MgGa6Al5Nb3O24 (space group Cm)
functional: r2SCANh
ρ_calc: 4.85 g/cm³
formation energy ΔE_cp relative to the most competing phases: 29 meV per atom

LiZn2GaO4 (space group I-42m)
functional: r2SCAN meta-GGA
ρ_calc: 5.00 g/cm³
formation energy ΔE_cp relative to the most competing phases: 13 meV per atom
cohesive energy per atom: 4.25 eV per atom